When Ca on the Sn site (Ca_Sn) in rutile O2Sn in P4_2/mnm (charge -1, spin 1/2, about Cs symmetry, nucleus: Sn with 6 O at 1.99 to 2.12 Å, 2.12 Å from the atom with the most spin) is calculated with DD-PBE0 on HSE06 geometries (remark: the isotropic part lacks core polarization), the Fermi contact term of the ¹¹⁹Sn hyperfine interaction is 137 MHz and the ¹¹⁹Sn dipolar hyperfine coupling T (A∥ = a_iso + 2T) is 4.95 MHz.
When the complex formed by a Si vacancy defect and a F interstitial defect (v_Si–F_i) in 4H-CSi in P6_3mc (on the quasi-cubic site of Si, net spin 1 μB at charge -2 and 0 μB at charge -3) is calculated with DD-r²SCAN (remark: such barriers missed their lab check, and real ones can be far lower), the classical activation energy for electron capture at charge -2, from the CC diagram is 0.00 eV and the electron capture barrier from Marcus theory (initial charge state -2) is 0.00 eV.
When an O atom (neighbours Ga at 1.85 Å (which has 4 O), Ga at 1.85 Å (4 O), In at 2.26 Å (5 O); 2.37 Å from the defect) at an O vacancy (charge +2; the missing O was bonded to 2 Ga and 1 Zn; nearest metals Ga at 2.1 Å, Ga at 2.7 Å, Zn at 2.7 Å, Ga at 3.4 Å and Zn at 3.9 Å) in a-InGaZnO4 cooled at a rate of 270 × 10¹² K/s is calculated with r²SCAN with a full core hole (remark: such values missed their lab check; a learned potential made the glass), the oxygen K-edge absorption threshold shift ΔE relative to the same atom in the absence of the defect is 0.19 eV and the O K-edge absorption centroid shift relative to the same atom without the defect is 0.16 eV.
We ran HSE on Mg on Hf's site next to Ta on Hf's site in monoclinic HfO2 in P21/c (in its lowest form at each charge) (remark: not checked against measurements) and found that its (2−/−) level relative to the valence band maximum is 5.04 eV, its pressure coefficient of ε(-1/-2) − E_V is 20 meV/GPa and its pressure coefficient of E_C − ε(-1/-2) is -20 meV/GPa.
When the gas-phase insertion reaction of GeH2 with RhH(CO)4 giving Rh(GeH3)(CO)4 is calculated with r²SCAN-D4//ωB97X-D3(BJ) (remark: the same calculation in ωB97M-V missed its lab check on transition metals' reaction enthalpies), the enthalpy of reaction at 298 K is -227.8 kJ mol⁻¹.
We ran r²SCAN on the complex formed by a substitutional Pt atom and a substitutional Te atom (Pt_Si–Te_Si) in Si (net spin 0 μB at charge +2 and 1 μB at charge +1) (remark: such values missed their lab check) and found that its PL FWHM (0 K, electron capture, initial charge +2) is 0.06 eV.
We ran r²SCAN ΔSCF on r²SCAN+rVV10 geometries on a surface O atom (bonded to 3 La, and to Ti of the adsorbate; 1.0 Å below the adsorbate-free surface's top heavy atom) beside the adsorbed product of the step O-H* + TiCl4 → O-TiCl3* + HCl on hydroxylated hexagonal La2O3(0001), with 10.0 OH per nm² (coverage 0.83 per nm²) (remark: its lab check passed, but had no case like this; one of several forms of this termination; the surface is metastable, as it has a lower form; the substrate's O line converged slowly; the product may have lower forms) and found that its O 1s core-level shift excluding final-state screening, relative to the same line of the substrate is 1.32 eV.
When a substitutional Bi impurity at the Al site in Al5Y3O12 garnet (at the 16a Wyckoff position with 6 O nearest neighbours, average distance 1.92 Å) is calculated with r²SCAN with HSE06 band edges (remark: a charge may not be stable), the zero-phonon transition energy for electron capture by the q = +1 defect is 3.78 eV, the E_rel (e⁻ capture at q = +1) is 1.05 eV, the mean phonon energy of the q → q − 1 electron-capture transition with q = +1 is 83 meV, the lower bound on the Huang–Rhys factor S for electron capture in charge state +1 is 12.7, the classical electron capture barrier for charge state +1 is 1.79 eV and the PL FWHM (300 K, electron capture, initial charge +1) is 0.72 eV.
When the complex formed by C on the N site and a N vacancy defect (C_N–v_N) in orthorhombic N2OSi2 in Cmc2_1 (in the lowest form on its migration path) is calculated with r²SCAN (remark: a rival form or path lies close; not checked against measurements), the Ω_rel at q = 0 is 1.8 Å3.
We ran optB88-vdW//rev-vdW-DF2 on the fragmentation of adsorbed SiHCl3 into adsorbed SiCl3 and one hydrogen adatom on the Si-terminated (111) face of C54 TiSi2 precovered with bromine at an areal density of 8.8 atoms/nm² (1.36 nm² cell) (remark: the same calculation in rev-vdW-DF2 missed its lab check on clean surfaces' barriers; the surface itself rearranges; the layer has a lower arrangement that the search missed; the search may have missed a lower arrangement of the layer; may include a further rebuilding of the surface; the layer is metastable) and found that its activation energy from the adsorbed reactant is 1.67 eV.
When As on N's site next to Li on Ga's site in wurtzite GaN in P63mc (charge -1, spin 1/2, about C3v symmetry, nucleus: N with 4 Ga at 1.94 to 1.96 Å, 3.46 Å from the atom with the most spin, mean of 3 alike) is calculated with r²SCAN on HSE06 geometries (remark: in a test radical the isotropic part was over 25% off the all-electron value), the ¹⁴N Fermi contact hyperfine constant is 6.58 MHz and the axial part b of the ¹⁴N hyperfine interaction (A∥ = a_iso + 2b) is 1.86 MHz.
We ran HSE06 (partly with r²SCAN force constants) + T-matrix and Boltzmann transport on C on the Se site (C_Se) in SeZn (charge -2, no free-carrier scattering, 1e20 defects/cm³) (remark: the same calculation in r2SCAN missed its lab check on dopants that give free carriers; the defect's scattering is probably a little low) and found that its phonon thermal conductivity k_ph at 300 K for a Casimir length of 20 nm is 3.24 W/mK, its phonon thermal conductivity k_ph at 300 K for a Casimir length of 100 nm is 6.08 W/mK and its phonon thermal conductivity k_ph at 300 K for a Casimir length of 1000 nm is 10.1 W/mK.
When an O vacancy in amorphous In-Ga-Zn oxide (In:Ga:Zn = 2:1:1) is calculated with HSE06 (relaxed in HSE06) + transition-state theory with r²SCAN prefactors (remark: a learned potential made the glass; not checked against measurements), the inter-sample standard deviation of the diffusivity activation energy, charge state +2, between 100 and 400 °C is 0.17 eV.
When an ordered monolayer of the thiol C6HF5S (R-SH → RS* + ½ H2, R = pentafluorophenyl) on pristine Ag(111) (3.97 molecules per nm², 2 per cell) is calculated with BEEF-vdW on rev-vdW-DF2 geometries (remark: not checked against measurements), the work function of the bare surface is 4.67 eV.
When S on the O site (S_O) in α-quartz GeO2 in P3_121 (net spin 0 μB at charge +2 and 1 μB at charge +1, in a metastable form at charge +2) is calculated with DD-r²SCAN (remark: the same atoms are lower as another defect; a lower electronic state was found; such values missed their lab check), the relaxation energy in charge state +2, from the equilibrium geometry of charge state +1 is 2.90 eV and the relaxation energy in charge state +1, from the equilibrium geometry of charge state +2 is 3.51 eV.
When Mg on the Zn site (Mg_Zn) in TeZn (neutral, 1e20 defects/cm³) is calculated with HSE06 (partly with r²SCAN force constants) + T-matrix and Boltzmann transport (remark: the same calculation in r2SCAN missed its lab check; the change in the bonds probably reaches beyond the atoms calculated), the mean phonon-defect scattering rate τ⁻¹ at a frequency of 0.5 THz is 0.031 ns⁻¹, the mean phonon-defect scattering rate τ⁻¹ at a frequency of 1 THz is 0.85 ns⁻¹, the mean phonon-defect scattering rate τ⁻¹ at a frequency of 1.5 THz is 8.4 ns⁻¹ and the mean phonon-defect scattering rate τ⁻¹ at a frequency of 2 THz is 6.7 ns⁻¹.
We ran a mean-field microkinetic model on optB88-vdW//rev-vdW-DF2 (worse than guessing on published processes) on thermal Ir ALD on Ir(111) (Ir(Me-amd)(CO)2 + SiH4) (doses: 10 Pa for 2 s then 100 Pa for 10 s, with 5 s purges, Me-amd: N,N'-dimethylacetamidinate) (remark: this model missed its lab check; the model has no sink for the precursor's carbon, so any that stays limits growth; no growth of Ir, with solid Si favoured; that may be false, as this functional puts deposition too far uphill; not yet steady) and found that its net GPC (Ir, 100 °C) is 0.052 atoms/nm².
We ran r²SCAN on cubic CdTe in F-43m (in shear on (110) along [001], other stresses relaxed) (remark: on a k-mesh that may miss the band edges) and found that its computed band gap at 0% shear strain is 1.16 eV, its computed band gap at 1.4% shear strain is 1.12 eV, its computed band gap at 3.5% shear strain is 1.06 eV, its computed band gap at 7% shear strain is 0.96 eV, its computed band gap at 10.5% shear strain is 0.84 eV and its computed band gap at 14% shear strain is 0.71 eV.
We ran DD-PBE0 on r²SCAN geometries on amorphous HfO2 with one added Mg atom (charge +2, Fermi level at mid-gap, mean over cells' lowest sites) (remark: not checked against measurements; a learned potential made the glass; the glass settled further in some cells) and found that its solution energy referenced to the isolated Mg atom is -4.52 eV.
When amorphous Ru72B28 with one added Zn atom (relaxed from the largest voids, mean over sites) is calculated with r²SCAN (remark: a learned potential made the glass), the Zn Bader charge in the transition state for the lowest-barrier migration hop is 0.39 e, the Zn Bader volume in the transition state for the lowest-barrier migration hop is 10.5 Å3, the magnetic moment of Zn at the saddle point of the jump with the lowest migration barrier is 0 Bohr magnetons and the distance from Zn to its nearest atom at the easiest hop's saddle is 2.27 Å.
We ran finite-field PBEsol on those unreacted O-H bonds that were held in place (18 per cell) around the step O-H* + SiH2Cl2 → O-SiH2Cl* + HCl on (0001)-oriented α-Al2O3 with a hydroxylated surface (15.3 bridging OH sites/nm²) (1.4 nm² cell) (remark: not checked against measurements; the product may have lower forms; each bond is taken as a local mode) and found that its total integrated IR intensity of their stretching bands after the step (out-of-plane polarization) is 100 km/mol.
We ran HSE06 on r²SCAN geometries on an O atom (neighbours Zn at 1.90 Å (which has 4 O), Zn at 1.93 Å (4 O), Zn at 1.97 Å (3 O), Zn at 1.98 Å (4 O); 2.95 Å from the defect) at interstitial H (charge -1; as H on metal; nearest metals Zn at 1.6 Å, Zn at 1.8 Å, Zn at 2.9 Å, In at 2.9 Å and In at 3.1 Å) in amorphous In-Zn-O with In:Zn = 2:1 (remark: such values missed their lab check; a learned potential made the glass; usually not the lowest form at this charge) and found that its ¹⁷O quadrupolar coupling constant C_Q is 1.21 MHz and its asymmetry parameter of the nuclear quadrupole interaction is 0.43.
When the reaction GaCl3(g) → GaCl2* + Cl* (dissociative adsorption; GaCl2 goes to the Al atom and Cl to the N atom) at two bonded surface atoms (bare Al and bare N) on clean (11-20)-oriented AlN surface (1.07 nm² cell) is calculated with transition-state theory on rev-vdW-DF2//r²SCAN+rVV10 (remark: r2SCAN+rVV10 missed its lab check on barriers), the log10 of the pseudo-first-order rate constant (s⁻¹) for reaction of a free site with the gas at 1 Torr and 1100 °C is 4.0, the log10 of the pseudo-first-order rate constant (s⁻¹) for reaction of a free site with the gas at 1 Torr and 1350 °C is 3.8, the log10 of the pseudo-first-order rate constant (s⁻¹) for reaction of a free site with the gas at 1 Torr and 1600 °C is 3.6, the decadic logarithm of the unimolecular rate constant (s⁻¹) for reaction of the adsorbed complex at 1100 °C is 4.7, the decadic logarithm of the unimolecular rate constant (s⁻¹) for reaction of the adsorbed complex at 1350 °C is 6.1 and the decadic logarithm of the unimolecular rate constant (s⁻¹) for reaction of the adsorbed complex at 1600 °C is 7.2.
We ran rev-vdW-DF2 on the dissociation of adsorbed Co(CO)3(NO) into adsorbed Co(CO)2(NO) and CO on Si-terminated CoSi2(111) with 8.1 preadsorbed Cl atoms per nm² (1.12 nm² cell) (remark: this method missed its lab check on clean surfaces' barriers; the surface itself rearranges) and found that its activation energy from the adsorbed reactant is 1.61 eV and its E_TS − E(gas-phase reactant) is 1.32 eV.
When Sc on the Zn site (Sc_Zn) in zinc-blende SZn in F-43m (in its lowest form at each charge) is calculated with HSE (remark: not checked against measurements), the change in defect formation energy at -1.5% volumetric strain under hydrostatic deformation, charge state 0 is 85 meV, the change in defect formation energy at +1.5% volumetric strain under hydrostatic deformation, charge state 0 is -82 meV, the ΔE_f at -2% biaxial strain in the (001) plane, lowest-energy defect orientation, q = 0 is 48 meV, the ΔE_f at +2% biaxial strain in the (001) plane, lowest-energy defect orientation, q = 0 is -126 meV, the formation enthalpy change of the defect in charge state 0 with uniaxial loading along [110] to -1% strain, preferred orientation is 13 meV and the formation enthalpy change of the defect in charge state 0 with uniaxial loading along [110] to +1% strain, preferred orientation is -30 meV.
When the reaction O-Si(NMe2)3* + NH3 → O-Si(NH2)(NMe2)2* + HNMe2 (co-reactant's ligand exchange; following O-H* + Si(NMe2)4 → O-Si(NMe2)3* + HNMe2; the grafted Si is bonded to one O of the surface) on hydroxylated α-cristobalite SiO2(101) (single silanols, 4.9 OH/nm²) (1.63 nm² cell) is calculated with transition-state theory on HSE06-D3(BJ)//r²SCAN+rVV10 with a CCSD(T) cluster correction (remark: r2SCAN+rVV10 missed its lab check on barriers; a higher saddle may lie on the way), the decadic logarithm of the unimolecular rate constant (s⁻¹) for reaction of the adsorbed complex at 300 °C is -3.5 and the decadic logarithm of the unimolecular rate constant (s⁻¹) for reaction of the adsorbed complex at 400 °C is -1.4.
When polar orthorhombic Hf0.5Zr0.5O2 (space group 29) with cation-site Li at 6.25% and compensating O vacancies on 4.69% of the O sublattice (stress-free, one quasi-random Hf15Zr15Li2O61 cell, single domain, axis 1 the long one and 3 along the polarization as counted from fluorite) is calculated with GGA-PBEsol (remark: not checked against measurements; the polar phase is strongly distorted), the piezoelectric constant e31 is 1.20 C/m², the piezoelectric constant e32 is -1.07 C/m², the piezoelectric constant e15 is 0.20 C/m² and the piezoelectric constant e24 is 0.91 C/m².
When an O atom (bonded to 1 In, 1 Ga and 1 Zn; 3.22 Å from the defect) at an O vacancy holding one H (charge -1; as H on metal; the missing O was bonded to 1 In and 2 Ga; nearest metals Ga at 1.9 Å, Ga at 1.9 Å, Zn at 3.0 Å, Ga at 3.1 Å and Ga at 3.2 Å) in amorphous oxide with a metal composition of In:Ga:Zn = 1:2:1 is calculated with LAK on r²SCAN geometries (remark: such values missed their lab check; a learned potential made the glass; it may ionize in a larger cell; metals trap two of the electrons, and in HSE06 such forms are almost never as stable as charge +1; includes a lasting rearrangement of the glass), the ¹⁷O quadrupolar coupling constant C_Q is 6.02 MHz.
When a polar o-phase (Pca21) Hf0.5Zr0.5O2 (001) layer between two grounded Ni (001) contacts (10 cation planes thick, ordered alloy, fcc Ni strained to fit the film, abrupt single-domain model, polarization counted from cubic fluorite) is calculated with PBEsol with a finer k-mesh on r²SCAN+rVV10 geometries (remark: the same calculation in HSE06 missed its lab check), the Schottky barrier for electrons Φ_Bn (P away from the contact) is 1.72 eV, the electron barrier Φ_e at the interface with positive bound polarization charge is 2.17 eV, the Schottky barrier for holes Φ_Bp (P away from the contact) is 2.32 eV and the Schottky barrier for holes Φ_Bp (P toward the contact) is 1.86 eV.
When Cr on the Ti site (Cr_Ti) in antiferrodistortive O3SrTi (charge +1, spin 1/2, about C1 symmetry, nucleus: O with 1 Cr at 1.78 Å, 1 Ti at 2.13 Å and 3 Sr at 2.70 to 2.80 Å, 1.78 Å from the atom with the most spin, mean of 2 alike) is calculated with r²SCAN on HSE06 geometries (remark: some of the distortion may be the host's own; in a test radical the isotropic part was over 25% off the all-electron value), the a_iso(¹⁷O) is -6.37 MHz and the ¹⁷O dipolar hyperfine coupling T (A∥ = a_iso + 2T) is -12.8 MHz.
When interstitial Ag in wurtzite BeO in P63mc is calculated with r²SCAN (remark: the spin is unsure; a lower state may be missing; the guest may have taken a host atom's site), the number of unpaired electrons in the 0 charge state is 1, the number of unpaired electrons in the -1 charge state is 0.0 and the local magnetic moment on the Ag atom in charge state 0, within its PAW sphere is 0.18 Bohr magnetons.
When an O atom (bonded to 3 Ga; 2.59 Å from the defect) at interstitial H (charge -1; as H on metal; nearest metals Ga at 1.6 Å, Ga at 1.7 Å, Ga at 2.8 Å, Ga at 3.0 Å and Ga at 3.1 Å) in amorphous Ga-Zn-O with Ga:Zn = 5:1 is calculated with HSE06 on r²SCAN geometries (remark: such values missed their lab check; a learned potential made the glass; usually not the lowest form at this charge), the ¹⁷O quadrupolar coupling constant C_Q is 4.77 MHz.